DFT results

At the r2SCAN+rVV10 with HSE06 band edges level, Pm-3m Ba3SnO(110) on I-42d ZnSnP2(110) (remark: this method failed a lab check: a barrier's change between two metals on one substrate) shows a Schottky barrier to the conduction band of 0.59 eV and a Schottky barrier to the valence band of 1.13 eV.
At the r2SCAN+rVV10 level, Co(110) (Fm3̄m) grown on IrO₂(100) (P4₂/mnm) shows a work of separation of 3.12 J m-2, a smallest cross-interface atomic separation of 1.81 Å and a Φ(Co) − Φ(IrO₂) of -1.68 eV.
At the r2SCAN+rVV10 with HSE06 band edges level, Co₂FeAl(100) (Fm3̄m)/ZnTe(100) (F4̄3m) (remark: this method failed a lab check: a barrier's change between two metals on one substrate) shows a Schottky barrier to the conduction band of 1.52 eV and a Schottky barrier to the valence band of 0.51 eV.
According to r2SCAN+rVV10 with HSE06 band edges, the HgCdO₂(100) (C2/m)/MgSiAs₂(110) (I4̄2d) heterojunction has a barrier height for holes going from HgCdO₂ to MgSiAs₂ of -1.21 eV and a barrier height for electrons going from MgSiAs₂ to HgCdO₂ of -1.11 eV.
According to r2SCAN+rVV10 with HSE06 band edges, the ZnGa₂Se₄(100) (I4̄)/ZnP₂(001) (P4₃2₁2) heterojunction has a barrier height for holes going from ZnGa₂Se₄ to ZnP₂ of -0.80 eV and a barrier height for electrons going from ZnP₂ to ZnGa₂Se₄ of -0.50 eV.
According to r2SCAN with HSE06 band edges, a film of crystalline NbTiC₂ on a-HfO₂, interfacial oxygen 7 nm⁻² (remark: a learned potential made the glass; doubtful) has a Schottky barrier to the valence band of 3.891 eV.
According to r2SCAN+rVV10, HfO₂(100) (Pca2₁) grown on WSi₂(001) (I4/mmm) (remark: this method missed its lab check) has a zero-frequency relative permittivity of the film's bulk crystal in the out-of-plane direction of 18.5 and a bulk high-frequency dielectric constant of the film material along the film normal of 4.67.
At the HSE06 hybrid DFT level, interstitial H at the Ti₃SiC₂(0001)/4H-SiC(0001) interface (impurity sheet density 3.05×10¹⁴ cm⁻²) (remark: a nearly equal site gives another shift; an idealized interface; the same calculation in r2SCAN failed its lab check on Si and Ge) shows a change in electron barrier height upon doping of -0.29 eV.